Within r2SCAN+rVV10 with HSE06 band edges, the O_P defect in strontium indium phosphide Sr3In2P4 in Pnnm, No. 58 (site 4g at 0.24 0.57 0, in the growth that favours it most) is found to have a formation energy at the VBM for charge state +1 of 0.89 eV and a formation energy at the VBM for charge state -1 of 2.93 eV.
Within r²SCAN, α-MnBi(0001) surface (terminated by a half-occupied layer of Bi over Mn) is found to have a μ_loc (topmost Mn atoms) of 4.22 Bohr magnetons.
Ca5Sb2As2(110) surface in Cmce, No. 64 (terminated by a half-occupied layer of Ca over Ca and Sb) was studied in r2SCAN+rVV10, where its work function equals 3.7 eV.
Within r²SCAN, a (001)-oriented surface of yttrium tantalum nitride Y4TaN5 in I4, No. 79 (terminated by N over Y4N4 and, on the other side, terminated by Ta over Y4N4) is found to have an avg. surface energy γs of 1.12 J m-2 and an average tensile surface stress (τ11 + τ22)/2 of 1.8 N/m.